Simulation summary

compound	symmetry	case	theory	remark	result
AlN	-	pair made of aluminum-site beryllium and a missing nitrogen atom (Be_Al–v_N), charge -1, spin 1/2, about Cs symmetry, nucleus: N with 4 Al at 1.87 to 1.92 Å, 3.66 Å from the atom with the most spin, mean of 2 alike	HSE06	the sign means little, as η is near 1	C_Q(¹⁴N) -0.24 MHz; quadrupole asymmetry parameter 0.90
Si2N2O	Cmc21	silicon-site nickel (Ni_Si), charge +1, spin 5/2, about C1 symmetry, nucleus: N with 2 Si at 1.75 Å and 1 Ni at 1.85 Å, 1.85 Å from the atom with the most spin	r2SCAN on HSE06 geometries	-	C_Q(¹⁴N) 2.29 MHz; local spin population from Voronoi analysis 0.699 electrons
GaN	-	pair made of gallium-site beryllium and gallium-site manganese (Be_Ga–Mn_Ga), charge -1, spin 2, about Cs symmetry, nucleus: N with 1 Be at 1.83 Å, 1 Mn at 1.92 Å and 2 Ga at 1.97 Å, 1.92 Å from the atom with the most spin	DD-PBE0 on HSE06 geometries	the sign means little, as η is near 1	C_Q(¹⁴N) -1.47 MHz
BN	F-43m	boron-site chromium (Cr_B), charge -2, spin 5/2, about Td symmetry, nucleus: N with 4 B at 1.56 to 1.57 Å, 4.69 Å from the atom with the most spin, mean of 4 alike	r2SCAN on HSE06 geometries	-	C_Q(¹⁴N) 0.06 MHz; local spin population from Voronoi analysis 0.002 electrons
MgO	-	pair made of oxygen-site nitrogen and magnesium-site sodium (N_O–Na_Mg), charge +3, spin 1/2, about C1 symmetry, nucleus: N with 2 O at 1.36 to 1.37 Å, 3 Mg at 1.96 to 2.35 Å and 1 Na at 2.31 Å, part of the defect and with the most spin	r2SCAN on HSE06 geometries	-	C_Q(¹⁴N) 5.18 MHz; local spin population from Voronoi analysis 0.528 electrons
rutile SnO2	-	pair made of oxygen-site nitrogen and oxygen-site nitrogen (N_O–N_O), charge +1, spin 1/2, about C1 symmetry, nucleus: N with 1 N at 1.42 Å and 3 Sn at 2.14 to 2.23 Å, part of the defect, 1.42 Å from the atom with the most spin	r2SCAN on HSE06 geometries	this charge is never the stable one; the sign means little, as η is near 1	C_Q(¹⁴N) 4.10 MHz
β-Si3N4	-	pair made of silicon-site hafnium and a missing nitrogen atom (Hf_Si–v_N), charge 0, spin 1/2, on the N site with 3 Si at a mean 1.73 Å, about Cs symmetry, nucleus: N with 2 Si at 1.71 Å and 1 Hf at 2.07 Å, 2.07 Å from the atom with the most spin	PBEsol on HSE06 geometries	the sign means little, as η is near 1	C_Q(¹⁴N) -1.40 MHz
monoclinic HfO2	-	pair made of oxygen-site nitrogen and a copper interstitial defect (N_O–Cu_i), charge -1, spin 1/2, on the O site with 4 Hf at a mean 2.20 Å, about C1 symmetry, nucleus: N with 1 Cu at 2.11 Å and 4 Hf at 2.14 to 2.22 Å, part of the defect, 2.11 Å from the atom with the most spin	r2SCAN on HSE06 geometries	this charge is never the stable one	C_Q(¹⁴N) 1.16 MHz; local spin population from Voronoi analysis 0.011 electrons
monoclinic ZrO2	-	pair made of oxygen-site nitrogen and oxygen-site nitrogen (N_O–N_O), charge +1, spin 1/2, on the O site with 3 Zr at a mean 2.09 Å and the O site with 3 Zr at a mean 2.09 Å, about C1 symmetry, nucleus: N with 1 N at 1.35 Å and 3 Zr at 2.21 to 2.22 Å, part of the defect, 1.35 Å from the atom with the most spin	DD-PBE0 on HSE06 geometries	the sign means little, as η is near 1	C_Q(¹⁴N) 3.12 MHz
rutile GeO2	-	pair made of oxygen-site nitrogen and oxygen-site nitrogen (N_O–N_O), charge 0, spin 1, about C2h symmetry, nucleus: N with 3 Ge at 1.91 to 1.94 Å, part of the defect and with the most spin, mean of 2 alike	r2SCAN on HSE06 geometries	-	C_Q(¹⁴N) 3.67 MHz; local spin population from Voronoi analysis 0.875 electrons